Calculated properties

* Pca2₁ Hf0.5Zr0.5O2 with 3.12% Ca on cation sites, compensated by vacancies on 1.56% of O sites, (001) film at -3% biaxial strain, one quasi-random Zr16Hf15CaO63 cell: r2SCAN+rVV10 density 8.315 g/cm³, effective polar phonon frequency 326 cm-1
* Mg-doped wurtzite ZnO with Mg on 58.3% of cation sites, stress-free, one quasi-random Mg28Zn20O48 cell: r2SCAN+rVV10 density 4.069 g/cm³, effective polar phonon frequency (perpendicular to c) 474 cm-1, effective polar phonon frequency (along c) 425 cm-1
* cubic TiC (titanium carbide) [Fm-3m], randomly distributed N_C substitutional defects, 2.9 per 100 lattice sites, or 6% of the C sites: GGA-PBEsol density 5.04 g/cm³, volume change from the perfect crystal with as many sites (uncertain by 0.5 points or more) -0.4 %
* monoclinic (P21/c) HfO2 with V on 3.12% of cation sites and N on 1.56% of anion sites, stress-free, one quasi-random Hf31VO63N cell: r2SCAN+rVV10 density 10.044 g/cm³, effective polar phonon frequency 343 cm-1
* monoclinic P21/c ZrO2 doped with 6.25% Si on the cation sites, stress-free, one quasi-random Zr30Si2O64 cell: r2SCAN+rVV10 density 5.643 g/cm³, effective polar phonon frequency 358 cm-1
* solid Zn(C12H27N2Si)(Et) (C12H27N2Si has SMILES CC(C)(C)[N-][Si](C)(C)CN1CCCCC1), molecular crystal, space group P-1, 2 formula units per primitive cell: rev-vdW-DF2 density 1.265 g/cm³
* monoclinic (P21/c) Hf0.25Zr0.75O2 with uncompensated vacancies on 4.69% of the O sites, stress-free, one quasi-random Zr24Hf8O61 cell: r2SCAN+rVV10 density 6.883 g/cm³, effective polar phonon frequency 356 cm-1
* hexagonal wurtzite GaN, (0001) film at 0% biaxial strain: r2SCAN+rVV10 density 6.149 g/cm³, effective polar phonon frequency (perpendicular to c) 557 cm-1, effective polar phonon frequency (along c) 534 cm-1
* solid Ta2Br10, molecular crystal, space group C2/m, 3 formula units per primitive cell: rev-vdW-DF2 density 5.178 g/cm³, lattice constant along the unique axis 18.727 Å, lowest optical phonon wavenumber at Γ 20 cm-1
* polar orthorhombic (Pca21) Hf0.5Zr0.5O2, (011) film at -2% biaxial strain, one quasi-random Hf16Zr16O64 cell: r2SCAN+rVV10 density 8.451 g/cm³, effective polar phonon frequency 323 cm-1
* solid Cu(C5H2F7N2)2 (C5H2F7N2 has SMILES N=C(C(F)=C([NH-])C(F)(F)F)C(F)(F)F), molecular crystal, space group P21/c, 4 formula units per primitive cell: rev-vdW-DF2 density 2.182 g/cm³, lattice constant along the unique axis 12.872 Å
* cubic RuSi (ruthenium monosilicide) [Pm-3m], randomly distributed Ru_Si substitutional defects, 6.1 per 100 lattice sites, or 12% of the Si sites: GGA-PBEsol density 9.11 g/cm³, volume change from the perfect crystal with as many sites (uncertain by 0.5 points or more) 1.7 %
* SbCl5(s), molecular crystal, space group C2221: rev-vdW-DF2 density 2.674 g/cm³, shortest lattice constant 7.390 Å, middle lattice constant 7.876 Å, longest lattice constant 12.761 Å
* am-Ru50Ta50, without spin: r²SCAN (remark: not checked against measurements; a learned potential made the glass) density 14.50 g/cm³, density of states at the Fermi level 0.72 states/(eV atom)
* Ca-doped, O-deficient tetragonal HfO2 (P42/nmc) with Ca on 3.12% of cation sites and compensating vacancies on 1.56% of O sites, clamped to the polar phase's (001) plane at 0% biaxial strain, in its own lowest orientation, one quasi-random Hf31CaO63 cell: r2SCAN+rVV10 density 10.269 g/cm³, effective polar phonon frequency 107 cm-1
* monoclinic (P21/c) ZrO2 with Se on 6.25% of the anion sites, stress-free, Zr32O60Se4 cell: r2SCAN+rVV10 density 6.027 g/cm³, effective polar phonon frequency 315 cm-1
* solid Ba(C12H26O6)(hfac)2 (C12H26O6 has SMILES COCCOCCOCCOCCOCCOC), molecular crystal, space group C2/c, 4 formula units per primitive cell: rev-vdW-DF2 density 1.784 g/cm³, lattice constant along the unique axis 13.930 Å
* O-deficient, Ba-doped monoclinic Hf0.5Zr0.5O2 (P21/c), 6.25% of cation sites holding Ba and 3.12% of O sites empty for charge neutrality, clamped to the polar phase's (111) plane at -2% biaxial strain, in its own lowest orientation, one quasi-random Hf15Zr15Ba2O62 cell: r2SCAN+rVV10 density 7.912 g/cm³, effective polar phonon frequency 325 cm-1
* substoichiometric polar Pca2_1 HfO2 with uncompensated oxygen vacancies occupying 1.56% of the O sublattice, (111) film at 0% biaxial strain, Hf32O63 cell: r2SCAN+rVV10 density 10.561 g/cm³, effective polar phonon frequency 314 cm-1
* wurtzite GaN:Mg (18.8% of cation sites) with compensating N vacancies (6.25% of N sites), stress-free, one quasi-random Ga39Mg9N45 cell: r2SCAN+rVV10 density 5.223 g/cm³, effective polar phonon frequency (perpendicular to c) 538 cm-1, effective polar phonon frequency (along c) 514 cm-1
* tetragonal (P42/nmc) ZrO2 with Ba on 9.38% of the cation sites and compensating vacancies on 4.69% of the O sites, stress-free, one quasi-random Zr29Ba3O61 cell: r2SCAN+rVV10 (remark: the tetragonal cell is distorted, and is tetragonal only on average) density 6.023 g/cm³, effective polar phonon frequency 262 cm-1
* Sc-doped, O-deficient tetragonal ZrO2 (P42/nmc) with Sc on 6.25% of cation sites and compensating vacancies on 1.56% of O sites, clamped to the polar phase's (001) plane at -3% biaxial strain, in its own lowest orientation, one quasi-random Zr30Sc2O63 cell: r2SCAN+rVV10 density 6.089 g/cm³, effective polar phonon frequency 249 cm-1
* solid Ru(C10H14)(acac)2 (C10H14 has SMILES CC1=CCC2C=CCC1C2), molecular crystal, space group P21/c, 4 formula units per primitive cell: rev-vdW-DF2 density 1.559 g/cm³, lattice constant along the unique axis 14.884 Å
* Lu-doped wurtzite AlN with Lu on 8.33% of cation sites, stress-free, one quasi-random Al44Lu4N48 cell: r2SCAN+rVV10 density 4.097 g/cm³, effective polar phonon frequency (perpendicular to c) 651 cm-1, effective polar phonon frequency (along c) 582 cm-1